We ran PBE+D4 on a (100) slab of CuBiSeO in P4/nmm, No. 129 (d_slab = 3.9 Å) and found that its conduction band minimum below the vacuum level is 3.23 eV.

When a two-dimensional crystal of yttrium trichloride in C2/m, No. 12 (1L nanosheet) is calculated with optB86b-vdW, the conduction band minimum below the vacuum level is 3.47 eV.